[r2SCAN ΔSCF] low-density amorphous structure of InGaZnO4 at 5.24 grams per cubic centimetre, O atom (of those within 4 Å) whose 1s level changes most at an O vacancy (charge +2) (remark: not checked against measurements; a learned potential made the glass; without the cell's charged background, about 0.2 eV higher per unit of positive charge; some sites aren't minima in HSE06; most sites include a lasting rearrangement of the glass): O 1s core-level shift (CLS) from the mean O 1s binding energy of the defect-free film, averaged over the 3 sites with 2 In and 2 Zn nearest neighbours = 0.03 eV, site-averaged O 1s CLS in 1 In + 1 Ga + 1 Zn coordination (5 sites, site BE minus mean O BE in the defect-free film) = 0.62 eV